Calculated properties

When Si cluster model Si(SiH₃)(OH)₂-H undergoing Si-H oxidation by H₂O₂ in water (extra explicit H2O: 3, etchant: 1 mol/L, reaction type: multistep oxidation) is calculated with ωB97M-V/C-PCM//B3LYP-D4 (remark: this method missed its lab check; the change with temperature is unreliable), the log10 of the pseudo-first-order Eyring rate constant per bond in s⁻¹ at 80 °C and 1 mol/L etchant is -7.3. When the reaction MoHCp2* → MoCp2* + H* on Mo/N-terminated β-Mo2N(001) is calculated with harmonic transition-state theory on optB88-vdW//rev-vdW-DF2 (remark: the same calculation in rev-vdW-DF2 missed its lab check on barriers), the base-10 logarithm of the forward reaction rate constant in s⁻¹ at 200 °C is 10.0, the base-10 logarithm of the forward reaction rate constant in s⁻¹ at 300 °C is 10.5, the base-10 logarithm of the forward reaction rate constant in s⁻¹ at 400 °C is 10.8 and the 300 °C reverse rate constant per site at unit coverages, log10(k/s⁻¹) is 9.4. When the reaction C11H19O2* + H* → Hthd at a full inhibitor layer of 2,2,6,6-tetramethyl-3,5-heptanedione (enol) (bound by Hthd + OH* → C11H19O2* + H2O; 1.4 per nm²) on amorphous SiO₂ with 4.1 OH/nm² (1.45 nm² surface unit cell) is calculated with transition-state theory on rev-vdW-DF2//r²SCAN+rVV10 (remark: r2SCAN+rVV10 missed its lab check on layers' densities and losses; one patch of a glass that a learned potential made; the loss may only thin the layer; the reference surface relaxed to a lower form; the slab has a lower form), the log10 of the site-normalized net reaction rate in s⁻¹ at 150 °C, with competing channels neglected is -16.4, the log10 of the site-normalized net reaction rate in s⁻¹ at 250 °C, with competing channels neglected is -9.7, the log10 of the site-normalized net reaction rate in s⁻¹ at 350 °C, with competing channels neglected is -5.3 and the log10 of the site-normalized net reaction rate in s⁻¹ at 450 °C, with competing channels neglected is -2.3. When the gas-phase reaction WOBr3 → WBr3 + O is calculated with a collision-limit estimate on CCSD(T)//PBE0-D3(BJ) with Lindemann falloff (remark: not checked against measurements), the log10 of the upper limit to the rate constant in s⁻¹ at 300 °C in 100 Pa of N₂ is -45.2.